Simulation summary

[r²SCAN] Ti2PdAl (Cmmm): plasma frequency ωp = 3.58 eV, RMS Fermi velocity = 3.51 ×10⁵ m/s, ρλ = 14.5 ×10⁻¹⁶ Ω m², smallest intraband plasma frequency = 2.73 eV, largest principal value of ωp = 4.51 eV, ρ0λ along the best axis = 9.83 ×10⁻¹⁶ Ω m²
[r²SCAN+rVV10] monoclinic Tl3Bi2CrTe6 (C2/m): plasma frequency ωp = 0.32 eV, RMS Fermi velocity = 2.23 ×10⁵ m/s, smallest intraband plasma frequency = 0.28 eV, largest principal value of ωp = 0.34 eV, ρ0λ along the best axis = 983 ×10⁻¹⁶ Ω m², transport spin polarization = 51 %
[r²SCAN] triclinic YFe2B2 (P-1): plasma frequency ωp = 1.66 eV, RMS Fermi velocity = 1.65 ×10⁵ m/s, ρλ = 31.4 ×10⁻¹⁶ Ω m², smallest intraband plasma frequency = 1.43 eV, largest principal value of ωp = 1.84 eV, ρ0λ along the best axis = 26.0 ×10⁻¹⁶ Ω m²
[r²SCAN] monoclinic Sc6SiAs2S3 (C2/m): K0 = 93 GPa
[r²SCAN] monoclinic La2CuZn2 (C2/m): shortest Zn–Zn bond length = 2.49 Å, NN Cu–Zn separation = 2.51 Å, NN La–Cu separation = 3.02 Å, NN La–Zn separation = 3.02 Å
[r²SCAN] tetragonal EuAg4In8 (I4/mmm): avg. Bader charge (Eu) = 1.26 e, avg. Bader charge (Ag) = -0.35 e, avg. Bader charge (In) = 0.02 e
[r²SCAN] K2S2O6 (P321): shear modulus G = 10.0 GPa, Young's modulus (Y) = 24.6 GPa, negative ratio of transverse to axial strain = 0.23, theoretical density = 2.28 g/cm^3, hydrostatic bulk modulus = 15.1 GPa, A^U = 0.30 [experiment: density 2.27 g/cm³ (hexagonal)]
[r²SCAN+rVV10] monoclinic C16H16ClNO3 (P2_1): conduction-band density-of-states effective mass = 12 m_e, effective density of states at the conduction band edge at room temperature = 1e+21 cm⁻³, splitting between the lowest and second-lowest conduction bands = 0.00 eV, valence-band hole effective mass = 6.2 m_e, hole DOS mass mdh = 6.4 m_e, valence band effective density of states Nv at room temperature = 4.1e+20 cm⁻³
[r²SCAN] monoclinic Sr3Au8Ga3 (C2/m): Au 5d orbital occupancy per atom = 9.7, Au 5d-band center vs. EF (occupied states) = -4.71 eV, Ga 4s orbital occupancy per atom = 1.5, Ga 4s-band center vs. EF (occupied states) = -6.48 eV, Ga 4p orbital occupancy per atom = 2.6, Ga 4p-band center vs. EF (occupied states) = -3.29 eV
[r²SCAN] tetragonal Ca2CoNi3As4 (P-4m2): NN Ni–As separation = 2.36 Å, NN Co–As separation = 2.42 Å, NN Ca–As separation = 3.11 Å
[r²SCAN] VWCr (Cmcm): interband contribution to ε2 at 3 eV = 22, interband contribution to ε2 at 5 eV = 18
[r²SCAN] CaMg8Ir4 (I4/mmm): lightness (L*) = 75, CIELAB a* (+ red, − green) = -3, color parameter b* = 6, chroma C* = 6
[r²SCAN+U shifted to the HSE06 gap] monoclinic Y2MnF8 (C2/m): direct absorption edge (α = 1 μm⁻¹) = 7.41 eV, theoretical absorption onset relative to the band gap = 0.27 eV, direct absorption edge (α = 10 μm⁻¹) = 9.30 eV, direct absorption coefficient at 589 nm = 0.00 per μm, ideal solar cell efficiency for a 0.5 μm thick absorber with direct absorption only = 0.0 %
[r²SCAN] tetragonal MgNiPt2 (I4/mmm): magnetisation μ0M = 0.28 T, spin polarization at EF = -57 %
[HSE06] triclinic C15H10BrClO3S (P-1): theoretical minimum direct energy gap = 4.03 eV, theoretical Eg (with SOC) = 4.00 eV
[r²SCAN+rVV10] tetragonal BaZrP (P4/nmm): partial DOS of Ba 5d states at EF per eV and Ba atom = 0.36, partial DOS of Zr 4d states at EF per eV and Zr atom = 0.84, partial DOS of P 3p states at EF per eV and P atom = 0.065